Calculated properties

[DFT (r2SCAN)] orthorhombic CuTb2KS4(131) (Cmcm): surface energy per unit area = 0.63 J/m2
[DFT (r2SCAN)] tetragonal IrCeSi3(100) (I4mm): surface energy per unit area = 1.37 J/m2
[r²SCAN+rVV10] monoclinic InSn16B7F56(20-3) (Cm) (remark: perhaps lowered by a distortion): surface energy per unit area = 0.24 J/m2
[DFT (r2SCAN)] Nb2ReMn3 (P63/mmc), (21-30) surface: surface energy per unit area = 2.58 J/m2
[DFT (r2SCAN)] beta-Tl3VO4 (Imm2), (011) surface, another cut (remark: perhaps lowered by a distortion): surface energy per unit area = 0.35 J/m2
[r²SCAN+rVV10] tetragonal Ga3SbN20O56(110) (I-4): surface energy per unit area = 0.17 J/m2
[DFT (r2SCAN)] hexagonal IrNiZr(10-10) (P63/mmc), no spin: surface energy per unit area = 2.09 J/m2
[r²SCAN+rVV10] tetragonal AlHf4P(103) (I422): surface energy per unit area = 2.54 J/m2